First-principles data

## Si2CN4 in Aea2, Ni on Si's site
HSE06 hybrid DFT results
remark: less sure for a partly filled d or f shell; the host's gap may be too narrow; this method missed its lab check
transition level above valence band (+1/0): 0.32 eV
transition level below conduction band (+1/0): 5.46 eV
transition level above valence band (0/-1): 0.86 eV
transition level below conduction band (0/-1): 4.92 eV
transition level above valence band (-1/-2): 2.54 eV
transition level below conduction band (-1/-2): 3.25 eV

## bixbyite In2O3, substitutional Hg on the In site, charge 0, spin 1/2, on the In site with 6 O at a mean 2.19 Å, about C2 symmetry, nucleus: In with 6 O at 2.11 to 2.22 Å, 4.17 Å from the atom with the most spin, mean of 2 alike
PBEsol on HSE06 geometries results
quadrupole coupling eQVzz/h of ¹¹⁵In: 151 MHz
net spin on the atom (in its Voronoi cell): -0.001 electrons